Simulation summary

Calculations on the Nb–In pair (neutral atoms, isolated) (lowest-energy state found, classical scattering from the repulsive branch, as a function of c.m. collision energy) with scalar-relativistic Hartree-Fock (remark: not checked against measurements) yield a cross section for momentum transfer at an energy of 100 eV of 5.37 Å², a cross section for momentum transfer at an energy of 300 eV of 3.30 Å², a cross section for momentum transfer at an energy of 1000 eV of 1.85 Å² and a cross section for momentum transfer at an energy of 3000 eV of 0.997 Å².

With rev-vdW-DF2, we obtain for Rh(CF3C(O)CC(CF3)O)* on Rh(211) a nearest-neighbour distance from adsorbate Rh to surface Rh of 2.53 angstrom, a nearest-neighbour O_ads–Rh_surf distance of 2.06 angstrom, a nearest-neighbour C_ads–Rh_surf distance of 2.05 angstrom, a longest O-C bond length in the adsorbate of 1.31 angstrom, a longest carbon-carbon bond length in the adsorbate of 1.54 angstrom and a Rh–O bond distance in the adsorbate of 2.08 angstrom.

With PBE0-D3(BJ)//ωB97X-D3(BJ), we obtain for the dissociation of CH2ClCH2Cl into CH2ClCH2 and Cl in the gas phase (parent molecule: 1,2-dichloroethane) (remark: not checked against measurements) a 0 K bond dissociation energy of 3.50 eV.

Calculations on the transition state of the gas-phase oxidative addition Rh(C2H4)Cp + H2O → RhH(C2H4)Cp(OH) (singlet path) with ωB97X-D3(BJ) yield an imaginary frequency magnitude of 1074 1/cm and a q_Hirshfeld (first reactant fragment) of 0.19 e.